NiMnAc2O6 in R-3, rhombohedral
functional: r2SCAN+U
density: 9.07 g/cm³
energy above competing phases: -48 meV/atom

Al2CrMoO6 in R3, rhombohedral
functional: r2SCAN+U
bulk modulus: 233 GPa